r²SCAN+rVV10 predicts that Sn-119 Mossbauer data on trigonal LiBiSnCl₆ (P-31c) has a Sn isomer shift relative to CaSnO₃ or SnO₂ of 4.37 mm/s, a quadrupole splitting ΔE_Q of Sn of -0.01 mm/s, an EFG tensor eigenvalue V_zz for Sn of 0.131 ×10²¹ V/m² and an EFG asymmetry parameter η at the Sn site of 0.00.
DFT-r2SCAN gives Sn-119 Mossbauer data on tetragonal Mg₆AlSn (P4/mmm) a Sn isomer shift relative to CaSnO₃ or SnO₂ of 2.07 mm/s, a quadrupole splitting ΔE_Q of Sn of -0.26 mm/s, an EFG tensor eigenvalue V_zz for Sn of 3.13 ×10²¹ V/m² and an EFG asymmetry parameter η at the Sn site of 0.00.
r²SCAN+rVV10 gives Sn-119 Mossbauer data on tetragonal Sn₄TeSe₄ (I4/m) a Sn isomer shift relative to CaSnO₃ or SnO₂ of 3.08 mm/s, a quadrupole splitting ΔE_Q of Sn of -0.35 mm/s, an EFG tensor eigenvalue V_zz for Sn of 3.99 ×10²¹ V/m² and an EFG asymmetry parameter η at the Sn site of 0.64.
r²SCAN+rVV10 predicts that Sn-119 Mossbauer data on tetragonal SrSn₂Sb (P4/mmm) has a Sn isomer shift relative to CaSnO₃ or SnO₂ of 2.72 mm/s, a quadrupole splitting ΔE_Q of Sn of -1.19 mm/s, an EFG tensor eigenvalue V_zz for Sn of 12.8 ×10²¹ V/m² and an EFG asymmetry parameter η at the Sn site of 0.90.
DFT-r2SCAN predicts that Sn-119 Mossbauer data on cubic Sr₂TiSnO₆ (Fm-3m) has a Sn isomer shift relative to CaSnO₃ or SnO₂ of -0.01 mm/s and a quadrupole splitting ΔE_Q of Sn of 0.00 mm/s.
r²SCAN+rVV10 gives Sn-119 Mossbauer data on rhombohedral SrIn₂SnCl₆ (R3) a Sn isomer shift relative to CaSnO₃ or SnO₂ of 4.11 mm/s, a quadrupole splitting ΔE_Q of Sn of 0.34 mm/s, an EFG tensor eigenvalue V_zz for Sn of -4.05 ×10²¹ V/m² and an EFG asymmetry parameter η at the Sn site of 0.00.
DFT-r2SCAN gives Sn-119 Mossbauer data on tetragonal Ti₂MoSn (P4/mmm) a Sn isomer shift relative to CaSnO₃ or SnO₂ of 1.49 mm/s, a quadrupole splitting ΔE_Q of Sn of -0.32 mm/s, an EFG tensor eigenvalue V_zz for Sn of 3.85 ×10²¹ V/m² and an EFG asymmetry parameter η at the Sn site of 0.00.
DFT-r2SCAN predicts that Sn-119 Mossbauer data on tetragonal La₂ScSnC (P4/mmm) has a Sn isomer shift relative to CaSnO₃ or SnO₂ of 1.83 mm/s, a quadrupole splitting ΔE_Q of Sn of 0.91 mm/s, an EFG tensor eigenvalue V_zz for Sn of -11.0 ×10²¹ V/m² and an EFG asymmetry parameter η at the Sn site of 0.00.
DFT-r2SCAN predicts that the 119Sn Mössbauer spectrum of NiPd6Sn (P4/mmm) has a Sn isomer shift relative to CaSnO₃ or SnO₂ of 1.56 mm/s, a quadrupole splitting ΔE_Q of Sn of -0.20 mm/s, an EFG tensor eigenvalue V_zz for Sn of 2.37 ×10²¹ V/m² and an EFG asymmetry parameter η at the Sn site of 0.39.
DFT-r2SCAN gives Sn-119 Mossbauer data on tetragonal SrPtSn₂Si (I4mm) a Sn isomer shift relative to CaSnO₃ or SnO₂ of 2.11 mm/s, a quadrupole splitting ΔE_Q of Sn of -1.47 mm/s, an EFG tensor eigenvalue V_zz for Sn of 17.3 ×10²¹ V/m² and an EFG asymmetry parameter η at the Sn site of 0.39.
DFT-r2SCAN predicts that Sn-119 Mossbauer data on monoclinic Rb₂Au₂Sn (C2/c) has a Sn isomer shift relative to CaSnO₃ or SnO₂ of 2.24 mm/s, a quadrupole splitting ΔE_Q of Sn of -1.06 mm/s, an EFG tensor eigenvalue V_zz for Sn of 12.6 ×10²¹ V/m² and an EFG asymmetry parameter η at the Sn site of 0.32.
DFT-r2SCAN predicts that Sn-119 Mossbauer data on orthorhombic Pd₈GaSn₂ (Immm) has a Sn isomer shift relative to CaSnO₃ or SnO₂ of 1.47 mm/s, a quadrupole splitting ΔE_Q of Sn of 0.49 mm/s, an EFG tensor eigenvalue V_zz for Sn of -5.93 ×10²¹ V/m² and an EFG asymmetry parameter η at the Sn site of 0.06.